the reaction RuH(PF₃)⁺(g) → RuH⁺(g) + PF₃(g) was studied in ωB97M-V//ωB97X-D3(BJ) (remark: not checked against measurements; a ground state's spin is unsure), where its dissociation energy at 0 K equals 2.40 eV.
Within HSE06 on r2SCAN geometries, an O atom (bonded to 1 In, 1 Ga and 1 Zn at 1.84 to 2.05 Å) (the lower in coupling of 2 such) in a-In–Ga–Zn–O with cation ratio In:Ga:Zn = 2:2:1 (defect-free, quenched sample 6) (remark: such values missed their lab check; a learned potential made the glass) is found to have a quadrupole coupling C_Q of ¹⁷O of 5.48 MHz.
Within r2SCAN ΔSCF, amorphous InGaZnO4 of low density (5.24 g/cm³) (defect-free, quenched sample 6) (remark: such values missed their lab check; a learned potential made the glass) is found to have a change in the mean binding-energy difference O 1s less In 3d (relative to crystalline In2O3) of 0.21 eV, a change in the mean binding-energy difference O 1s less Ga 2p (relative to crystalline β-Ga2O3) of -0.21 eV and a change in the mean binding-energy difference O 1s less Zn 2p (relative to crystalline ZnO) of -0.40 eV.
Within HSE06 on r2SCAN geometries, an O atom (bonded to 2 In and 1 Ga at 1.83 to 2.15 Å) in a-In–Ga–Zn–O with cation ratio In:Ga:Zn = 3:1:2 (defect-free, quenched sample 4) (remark: such values missed their lab check; a learned potential made the glass) is found to have a quadrupole coupling C_Q of ¹⁷O of 5.80 MHz.